Calculated properties

Calculations on FeCo9Ni2 in P3m1 with PET-OMat-S (machine-learned potential) (remark: without LO-TO splitting) yield an ω_max(Γ) of 277 cm⁻¹.